{"compound": "InAl3AsBi3", "space_group": "Cm", "system": "(010) surface, 8.9 Å film", "method": "PET-OMAD-S (machine-learned potential)", "E_surf [J/m2]": 0.38}
{"compound": "A-type lutetium oxide (0001)", "space_group": "P3̄m1, trigonal", "system": "11.4-Å-thick slab", "method": "MACE-MPA-0+D3(BJ) (machine-learned potential)", "E_surf [J/m2]": 1.05}
{"compound": "Fe3Al", "space_group": "Fm-3m", "system": "(110) surface, 6.1 Å film", "method": "MEAM (force field)", "E_surf [J/m2]": 2.10}
{"compound": "ZrGeO4", "space_group": "I41/a", "system": "(001) surface, 5.3 Å film", "method": "BLYP", "remark": "doubtful: it includes the strain energy of another functional's geometry", "E_surf [J/m2]": 0.52}
{"compound": "ordered Hf₀.₅Zr₀.₅N (010)", "space_group": "C2/m, monoclinic", "system": "4.8-Å-thick slab", "method": "r²SCAN", "remark": "doubtful: it includes the strain energy of another functional's geometry", "E_surf [J/m2]": 2.97}
{"compound": "Al₂GaP₂As (112̄0)", "space_group": "P3m1, trigonal", "system": "7.8-Å-thick slab", "method": "optB88-vdW", "remark": "doubtful: it includes the strain energy of another functional's geometry", "E_surf [J/m2]": 0.95}
{"compound": "C54 titanium disilicide (001)", "system": "4.3-Å-thick slab", "method": "GGA-PBEsol", "remark": "doubtful: it includes the strain energy of another functional's geometry", "E_surf [J/m2]": 2.05}
{"compound": "ordered InAs₀.₆Sb₀.₄ (112̄0)", "space_group": "R3m, rhombohedral", "system": "8.9-Å-thick slab", "method": "MACE-MPA-0+D3(BJ) (machine-learned potential)", "E_surf [J/m2]": 0.58}
{"compound": "NbVP2", "space_group": "Imm2", "system": "(010) surface, 9.9 Å film", "method": "PET-MAD-S 1.6 (machine-learned potential)", "E_surf [J/m2]": 2.78}
{"compound": "NaCl-type yttrium bismuthide (001)", "system": "18.7-Å-thick slab", "method": "PET-OMat-S (machine-learned potential)", "E_surf [J/m2]": 0.47}
{"compound": "D022 VPd3", "space_group": "I4/mmm", "system": "(100) surface, 3.8 Å film", "method": "MEAM (force field)", "E_surf [J/m2]": 2.16}
{"compound": "BeGeAs₂ (112̄0)", "space_group": "R3m, rhombohedral", "system": "7.6-Å-thick slab", "method": "WC", "remark": "doubtful: it includes the strain energy of another functional's geometry", "E_surf [J/m2]": 0.90}
{"compound": "In2PAs", "space_group": "I-42d", "system": "(110) surface, 8.5 Å film", "method": "GGA-PBEsol", "E_surf [J/m2]": 0.61}
{"compound": "SnSiO4", "space_group": "P-421m", "system": "(001) surface, 11.9 Å film", "method": "DFT-LDA", "E_surf [J/m2]": 2.87}
{"compound": "indium(I) iodide (001)", "space_group": "Cmcm, orthorhombic", "system": "11.7-Å-thick slab", "method": "BLYP", "remark": "doubtful: it includes the strain energy of another functional's geometry", "E_surf [J/m2]": -0.04}
{"compound": "TiPdSi2", "space_group": "Pmc21", "system": "(010) surface, 9.5 Å film", "method": "WC", "remark": "doubtful: it includes the strain energy of another functional's geometry", "E_surf [J/m2]": 1.63}
{"compound": "γ-TiCu (101)", "space_group": "P4/nmm, tetragonal", "system": "16.6-Å-thick slab", "method": "GGA-PBEsol", "remark": "doubtful: it includes the strain energy of another functional's geometry", "E_surf [J/m2]": 2.39}
{"compound": "Ga₂AlAs₃ (112̄0)", "space_group": "P3m1, trigonal", "system": "8.1-Å-thick slab", "method": "MS2", "remark": "doubtful: it includes the strain energy of another functional's geometry", "E_surf [J/m2]": 0.76}
{"compound": "chalcopyrite copper indium sulfide (110)", "system": "7.9-Å-thick slab", "method": "PBE+U", "remark": "doubtful: it includes the strain energy of another functional's geometry", "E_surf [J/m2]": 0.41}
{"compound": "K₃GaP₂ (110)", "space_group": "C2/c, monoclinic", "system": "7.3-Å-thick slab", "method": "PET-OMat-S (machine-learned potential)", "E_surf [J/m2]": 0.19}
{"compound": "body-centered cubic tantalum (001)", "system": "8.2-Å-thick slab", "method": "PET-OMat-S (machine-learned potential)", "E_surf [J/m2]": 2.50, "measured": "Ta (Im-3m): mean surface energy = 2.5 J/m² (solid-vapor, at the melting point)"}
{"compound": "ordered Hf₀.₅Ti₀.₅N (010)", "space_group": "C2/m, monoclinic", "system": "4.6-Å-thick slab", "method": "GGA-PBEsol", "E_surf [J/m2]": 3.09}
{"compound": "AuAg", "space_group": "P-6m2", "system": "(11-20) surface, 8.8 Å film", "method": "SevenNet-0 (machine-learned potential)", "E_surf [J/m2]": 0.85}
{"compound": "alpha′-Ag₃In (111)", "space_group": "Pm3̄m, cubic", "system": "4.9-Å-thick slab", "method": "r2SCAN+D4", "remark": "doubtful: it includes the strain energy of another functional's geometry", "E_surf [J/m2]": 0.90}
{"compound": "ordered Sc₀.₇₅Ga₀.₂₅N (100)", "space_group": "I4/mmm, tetragonal", "system": "9.0-Å-thick slab", "method": "PET-OMat-S (machine-learned potential)", "E_surf [J/m2]": 0.99}
{"compound": "PdPtTe₂ (010)", "space_group": "P2₁/m, monoclinic", "system": "4.0-Å-thick slab", "method": "rev-vdW-DF2", "E_surf [J/m2]": 0.75}
{"compound": "Pb2SSe", "space_group": "P4/nmm", "system": "(100) surface, 8.6 Å film", "method": "PET-OMAD-S (machine-learned potential)", "E_surf [J/m2]": 0.33}
{"compound": "B1 hafnium nitride (001)", "system": "13.6-Å-thick slab", "method": "r²SCAN", "remark": "doubtful: it includes the strain energy of another functional's geometry", "E_surf [J/m2]": 1.60}
{"compound": "SrIn2SbP", "space_group": "P63mc", "system": "(11-20) surface, 6.6 Å film", "method": "MACE-MPA-0 (machine-learned potential)", "E_surf [J/m2]": 0.50}
{"compound": "h-TiAl₂ (010)", "system": "6.1-Å-thick slab", "method": "EAM (force field)", "E_surf [J/m2]": 1.09}
{"compound": "W₂Mo (101̄0)", "space_group": "P3̄m1, trigonal", "system": "3.9-Å-thick slab", "method": "GGA-PBE", "remark": "doubtful: it includes the strain energy of another functional's geometry", "E_surf [J/m2]": 3.57}
{"compound": "PdPb₂Sn₂ (100)", "space_group": "P2/c, monoclinic", "system": "6.0-Å-thick slab", "method": "PET-MAD-S 1.6 (machine-learned potential)", "E_surf [J/m2]": 0.25}